Calculated properties

* non-crystalline InGaZnO4 formed by cooling at 270 kelvin per picosecond, O atom (bonded to 1 Ga and 2 Zn; 3.49 Å from the defect) at an O vacancy (charge 0; the missing O was bonded to 1 In, 1 Ga and 2 Zn; nearest metals In at 1.6 Å, Zn at 1.8 Å, Ga at 2.3 Å, Zn at 2.8 Å and Ga at 3.4 Å): HSE06 on r2SCAN geometries (remark: such values missed their lab check; a learned potential made the glass) nuclear quadrupole coupling constant C_Q of ¹⁷O 4.32 MHz
* a-InGaZnO (In:Ga:Zn = 2:1:1), O atom (bonded to 2 In and 1 Ga; 3.74 Å from the defect) at interstitial H (charge -1; as H on metal; nearest metals Ga at 1.9 Å, In at 2.0 Å, Zn at 2.5 Å, In at 3.0 Å and In at 3.1 Å): LAK on r2SCAN geometries (remark: such values missed their lab check; a learned potential made the glass; usually not the lowest form at this charge) nuclear quadrupole coupling constant C_Q of ¹⁷O 3.89 MHz